{"formula": "tetragonal WSi2", "sg": "I4/mmm", "xc": "PBE+rVV10L", "electronic density of states near the Fermi level (within about 0.2 eV) [states/eV per atom]": 0.082}
{"formula": "Mg2Mn4S5Se", "sg": "P3m1", "xc": "MACE-MPA-0 (machine-learned potential)", "C44 [GPa]": 15.06}
{"formula": "HfPdTe4", "sg": "P2/m", "xc": "LAK", "remark": "doubtful: it includes the strain energy of another functional's geometry", "ΔHf [eV/atom]": -0.45}
{"formula": "HfTiSi2", "sg": "Pmc21", "case": "-1% uniaxial strain along [010]", "xc": "PBEsol", "V/N [Å³ per atom]": 15.7}